compound, system, method, remark, result
"Si(111), with one H on each top Si atom", "band of the C-H stretch of CH2 bonded to C and N (the lower in wavenumber of 2 such; 3 modes per cell) at the reacting site after the step Si-H* + Hf(NEtMe)4 → Si-Hf(NEtMe)3* + HNEtMe, 1.2 nm² cell", r2SCAN+rVV10, the product may have lower forms, average length of the bonds undergoing the stretching vibration 1.102 angstrom; axial component of the bond's Cartesian interatomic force constant 27.0 eV/Å²
(101) surface of α-cristobalite SiO2 with 4.9 Q³ silanols/nm², "band of the Si-O stretch of OH bonded to Si (mixed with the bend of OH bonded to Si; motion of the slab's own bonds; the lower in wavenumber of 2 such; 7 modes per cell), cell covering 1.6 square nanometres", rev-vdW-DF2, -, average length of the bonds undergoing the stretching vibration 1.644 angstrom